Computed values

compound & case & method & remark & result \\
\hline
Ag substituting for Sc at the Σ5 (210)[001] symmetric tilt grain boundary in L12 Al3Sc & 2.68 solute atoms per nm² & r2SCAN + Landauer transport & this method missed its lab check on pure metals' clean boundaries; may not be converged & solute-induced increase in specific grain boundary resistance 0.8 fΩ m²; ASR (area-specific resistance) 2.33 fΩ m²; mean probability of electron backscattering at the interface 57.3 %; ballistic Landauer conductance per unit area 0.2457 ×10¹⁵ S/m² \\
O at the Σ11 STGB (boundary plane (113), tilt axis [1$\bar{1}$0]) in fcc Cu & interstitial solute, 3.14×10¹⁴ atoms/cm² & PBEsol + Landauer transport & the same calculation in r2SCAN missed its lab check on pure metals' clean boundaries; may not be converged & solute-induced increase in specific grain boundary resistance 0.292 fΩ m²; ASR (area-specific resistance) 0.357 fΩ m²; mean probability of electron backscattering at the interface 28.8 %; ballistic Landauer conductance per unit area 0.8084 ×10¹⁵ S/m² \\
Mo at the Σ7 (21$\bar{3}$0)[0001] STGB of Ru (hcp) & dopant on Ru site, 3.28 dopant atoms/nm² & PBEsol + Landauer transport & the same calculation in r2SCAN missed its lab check on pure metals' clean boundaries; may not be converged & solute-induced increase in specific grain boundary resistance 0.097 fΩ m²; ASR (area-specific resistance) 0.677 fΩ m²; mean probability of electron backscattering at the interface 49.7 %; ballistic Landauer conductance per unit area 0.7338 ×10¹⁵ S/m² \\
bcc-Mo Σ5 (001) twist grain boundary containing Mg & dopant on Mo site, 1.01 dopant atoms/nm² & LAK + Landauer transport & the same calculation in r2SCAN missed its lab check on pure metals' clean boundaries; may not be converged & solute-induced increase in specific grain boundary resistance -0.030 fΩ m²; ASR (area-specific resistance) 1.15 fΩ m²; mean probability of electron backscattering at the interface 58.0 %; ballistic Landauer conductance per unit area 0.5023 ×10¹⁵ S/m² \\
phosphorus replacing aluminum at a Σ9 (221)/[1$\bar{1}$0] symmetrical tilt grain boundary in NiAl with the CsCl structure & 1.35 solute atoms/nm² & PBEsol + Landauer transport & the same calculation in r2SCAN missed its lab check on pure metals' clean boundaries; a lower structure may exist; may not be converged & solute-induced increase in specific grain boundary resistance -0.060 fΩ m²; ASR (area-specific resistance) 1.01 fΩ m²; mean probability of electron backscattering at the interface 51.7 %; ballistic Landauer conductance per unit area 0.5138 ×10¹⁵ S/m² \\
N at the asymmetric grain boundary (Σ75, 52.2°, (3 $\bar{4}$ 0)/(2 $\bar{1}$1 10)) in face-centered cubic Rh & energetically lowest configuration sampled, 3.69 solute atoms per square nanometre & PBEsol + Landauer transport & the same calculation in r2SCAN missed its lab check on pure metals' clean boundaries; the solute changed the boundary's structure; a lower structure may exist & solute-induced increase in specific grain boundary resistance 0.089 fΩ m²; ASR (area-specific resistance) 0.512 fΩ m²; 1 − T̄ for electrons incident from the (3 $\bar{4}$ 0) grain (T̄ = mean transmission probability) 54.5 %; 1 − T̄ for electrons incident from the (2 $\bar{1}$1 10) grain (T̄ = mean transmission probability) 54.0 %; ballistic Landauer conductance per unit area 1.059 ×10¹⁵ S/m² \\
interstitial O at the asymmetric 52.2° grain boundary (3 -4 0)/(2 -11 10) (Σ75) in CsCl-type RuAl & site ranked 1 of 127 from the most stable by a learned potential, 0.75 solute atoms per nm² & PBEsol + Landauer transport & the same calculation in r2SCAN missed its lab check on pure metals' clean boundaries & solute-induced increase in specific grain boundary resistance 0.080 fΩ m²; ASR (area-specific resistance) 1.36 fΩ m²; 1 − T̄ for electrons incident from the (3 $\bar{4}$ 0) grain (T̄ = mean transmission probability) 64.9 %; 1 − T̄ for electrons incident from the (2 $\bar{1}$1 10) grain (T̄ = mean transmission probability) 65.0 %; ballistic Landauer conductance per unit area 0.4779 ×10¹⁵ S/m² \\
O interstitial at the (101) twin boundary of MnP-type NiSi & 0.99 solute atoms/nm² & LAK + Landauer transport & the same calculation in r2SCAN missed its lab check on pure metals' clean boundaries; a lower structure may exist; may not be converged & solute-induced increase in specific grain boundary resistance 0.35 fΩ m²; ASR (area-specific resistance) 2.11 fΩ m²; mean probability of electron backscattering at the interface 56.6 %; ballistic Landauer conductance per unit area 0.2686 ×10¹⁵ S/m² \\
interstitial F solute at the θ-CuAl$_{2}$ symmetric tilt grain boundary with boundary plane (101) and tilt axis [010] & 1.08 solute atoms/nm² & LAK + Landauer transport & the same calculation in r2SCAN missed its lab check on pure metals' clean boundaries; a lower structure of the clean boundary exists; may not be converged & solute-induced increase in specific grain boundary resistance 0.104 fΩ m²; ASR (area-specific resistance) 0.781 fΩ m²; mean probability of electron backscattering at the interface 42.8 %; ballistic Landauer conductance per unit area 0.5476 ×10¹⁵ S/m² \\
(113) twin boundary in C54 TiSi$_{2}$ decorated with O interstitials & 2.79 solute atoms per nm², with a the shortest axis and c the longest & LAK + Landauer transport & the same calculation in r2SCAN missed its lab check on pure metals' clean boundaries; may not be converged & solute-induced increase in specific grain boundary resistance 0.55 fΩ m²; ASR (area-specific resistance) 2.21 fΩ m²; mean probability of electron backscattering at the interface 57.1 %; ballistic Landauer conductance per unit area 0.2587 ×10¹⁵ S/m² \\
W substituting for Co at the Σ11 (113)[1-10] symmetric tilt grain boundary in fluorite CoSi2 & 1.07 solute atoms per nm² & PBEsol + Landauer transport & the same calculation in r2SCAN missed its lab check on pure metals' clean boundaries; may not be converged & solute-induced increase in specific grain boundary resistance -0.21 fΩ m²; ASR (area-specific resistance) 1.66 fΩ m²; mean probability of electron backscattering at the interface 57.4 %; ballistic Landauer conductance per unit area 0.3455 ×10¹⁵ S/m² \\
C11b MoSi$_{2}$ bicrystal with S-for-Mo substitution at its (112)[1$\bar{1}$0] symmetric tilt boundary & 2.44 solute atoms/nm² & PBEsol + Landauer transport & the same calculation in r2SCAN missed its lab check on pure metals' clean boundaries; the functionals differ widely on the added resistance; may not be converged; sensitive to the cell, as the crystal has few channels & solute-induced increase in specific grain boundary resistance -1.6 fΩ m²; ASR (area-specific resistance) 12.1 fΩ m²; mean probability of electron backscattering at the interface 63.6 %; ballistic Landauer conductance per unit area 0.05252 ×10¹⁵ S/m² \\